Compound, Case, Method, Remark, Result
"HfO2 (polar orthorhombic, Pca2_1) co-doped with Y on 12.5% and Ce on 6.25% of cation sites, with charge-compensating vacancies on 3.12% of the O sublattice", "stress-free, one quasi-random Hf26Y4Ce2O62 cell, single domain, axis 1 the long one and 3 along the polarization as counted from fluorite", DFT (PBEsol), not checked against measurements; the polar phase is strongly distorted, stiffness coefficient C11 349 GPa; stiffness coefficient C22 393 GPa; stiffness coefficient C33 384 GPa; stiffness coefficient C23 133 GPa; stiffness coefficient C13 113 GPa; stiffness coefficient C12 131 GPa
wurtzite-type Al0.67Sc0.33N with boron substituted on 2.08% of the cation sites, "stress-free, one quasi-random Al31Sc16BN48 cell, single domain", DFT-LDA, not checked against measurements, stiffness coefficient C11 305 GPa; stiffness coefficient C12 157 GPa; stiffness coefficient C13 141 GPa; stiffness coefficient C33 188 GPa; stiffness coefficient C44 103 GPa
polar orthorhombic (Pca21) ZrO2 with Ca on 9.38% of the cation sites and compensating vacancies on 4.69% of the O sites, "stress-free, one quasi-random Zr29Ca3O61 cell, single domain, axis 1 the long one and 3 along the polarization as counted from fluorite", HSE06 hybrid DFT, not checked against measurements; the polar phase is strongly distorted, stiffness coefficient C11 249 GPa; stiffness coefficient C22 383 GPa; stiffness coefficient C33 335 GPa; stiffness coefficient C23 120 GPa; stiffness coefficient C13 44 GPa; stiffness coefficient C12 105 GPa
wurtzite-type AlN with scandium substituted on 8.33% of the cation sites, "(0001) film at 0% biaxial strain, one quasi-random Al44Sc4N48 cell, single domain", DFT-LDA, not checked against measurements, stiffness coefficient C11 368 GPa; stiffness coefficient C12 148 GPa; stiffness coefficient C13 124 GPa; stiffness coefficient C33 315 GPa; stiffness coefficient C44 110 GPa
"lanthanum-doped ZrO2 in the polar Pca2_1 phase, La on 6.25% of cation sites with compensating V_O on 1.56% of O sites", "(111) film at -1% biaxial strain, one quasi-random Zr30La2O63 cell, single domain, axis 1 the long one and 3 along the polarization as counted from fluorite", r2SCAN+rVV10, not checked against measurements, stiffness coefficient C11 363 GPa; stiffness coefficient C22 355 GPa; stiffness coefficient C33 355 GPa; stiffness coefficient C23 123 GPa; stiffness coefficient C13 118 GPa; stiffness coefficient C12 147 GPa
wurtzite-type GaN with scandium substituted on 16.7% of the cation sites, "(0001) film at -1% biaxial strain, one quasi-random Ga40Sc8N48 cell, single domain", r2SCAN meta-GGA, not checked against measurements, stiffness coefficient C11 329 GPa; stiffness coefficient C12 147 GPa; stiffness coefficient C13 116 GPa; stiffness coefficient C33 331 GPa; stiffness coefficient C44 82 GPa
"wz-Al0.75Sc0.25N with Ge and compensating vacancies on 6.25% and 2.08% of the cation lattice sites, respectively", "stress-free, one quasi-random Al32Sc12Ge3N48 cell, single domain", HSE06 hybrid DFT, not checked against measurements, stiffness coefficient C11 321 GPa; stiffness coefficient C12 142 GPa; stiffness coefficient C13 117 GPa; stiffness coefficient C33 241 GPa; stiffness coefficient C44 100 GPa
wurtzite-type AlN with lutetium substituted on 16.7% of the cation sites, "stress-free, one quasi-random Al40Lu8N48 cell, single domain", r2SCAN+rVV10, not checked against measurements, stiffness coefficient C11 335 GPa; stiffness coefficient C12 142 GPa; stiffness coefficient C13 122 GPa; stiffness coefficient C33 291 GPa; stiffness coefficient C44 103 GPa
"wurtzite AlN with Sc on 16.7% of the cation sites, with the dopants filling whole columns along c", "stress-free, Al40Sc8N48 cell, single domain", DFT-LDA, -, stiffness coefficient C11 347 GPa; stiffness coefficient C12 155 GPa; stiffness coefficient C13 128 GPa; stiffness coefficient C33 283 GPa; stiffness coefficient C44 107 GPa
"gadolinium-doped HfO2 in the polar Pca2_1 phase, Gd on 12.5% of cation sites with compensating V_O on 3.12% of O sites", "(111) film at +2% biaxial strain, one quasi-random Hf28Gd4O62 cell, single domain, axis 1 the long one and 3 along the polarization as counted from fluorite", DFT-LDA, not checked against measurements; the polar phase is strongly distorted, stiffness coefficient C11 307 GPa; stiffness coefficient C22 379 GPa; stiffness coefficient C33 382 GPa; stiffness coefficient C23 130 GPa; stiffness coefficient C13 103 GPa; stiffness coefficient C12 129 GPa
wurtzite-type AlN with gallium substituted on 16.7% of the cation sites, "stress-free, one quasi-random Al40Ga8N48 cell, single domain", DFT-LDA, not checked against measurements, stiffness coefficient C11 390 GPa; stiffness coefficient C12 142 GPa; stiffness coefficient C13 109 GPa; stiffness coefficient C33 384 GPa; stiffness coefficient C44 111 GPa
wurtzite Al0.67Sc0.33N with Zn on 8.33% of the cation sites and Ti on 8.33% of the cation sites, "stress-free, one quasi-random Al24Sc16Ti4Zn4N48 cell, single domain", r2SCAN meta-GGA, not checked against measurements, stiffness coefficient C11 289 GPa; stiffness coefficient C12 149 GPa; stiffness coefficient C13 132 GPa; stiffness coefficient C33 174 GPa; stiffness coefficient C44 96 GPa
wurtzite-type AlN with yttrium substituted on 8.33% of the cation sites, "(0001) film at +3% biaxial strain, one quasi-random Al44Y4N48 cell, single domain", DFT-LDA, not checked against measurements, stiffness coefficient C11 309 GPa; stiffness coefficient C12 111 GPa; stiffness coefficient C13 115 GPa; stiffness coefficient C33 240 GPa; stiffness coefficient C44 118 GPa
wurtzite AlN with Mg on 16.7% of the cation sites and Ti on 16.7% of the cation sites, "(0001) film at -1% biaxial strain, one quasi-random Al32Mg8Ti8N48 cell, single domain", r2SCAN+rVV10, not checked against measurements, stiffness coefficient C11 345 GPa; stiffness coefficient C12 150 GPa; stiffness coefficient C13 122 GPa; stiffness coefficient C33 289 GPa; stiffness coefficient C44 97 GPa
"titanium-doped ZrO2 in the polar Pca2_1 phase, Ti on 6.25% of cation sites", "stress-free, one quasi-random Zr30Ti2O64 cell, single domain, axis 1 the long one and 3 along the polarization as counted from fluorite", r2SCAN+rVV10, not checked against measurements, stiffness coefficient C11 318 GPa; stiffness coefficient C22 369 GPa; stiffness coefficient C33 362 GPa; stiffness coefficient C23 110 GPa; stiffness coefficient C13 79 GPa; stiffness coefficient C12 112 GPa
polar orthorhombic (Pca21) ZrO2 with Zn on 9.38% of the cation sites and compensating vacancies on 4.69% of the O sites, "stress-free, one quasi-random Zr29Zn3O61 cell, single domain, axis 1 the long one and 3 along the polarization as counted from fluorite", r2SCAN+rVV10, not checked against measurements, stiffness coefficient C11 325 GPa; stiffness coefficient C22 338 GPa; stiffness coefficient C33 349 GPa; stiffness coefficient C23 135 GPa; stiffness coefficient C13 119 GPa; stiffness coefficient C12 135 GPa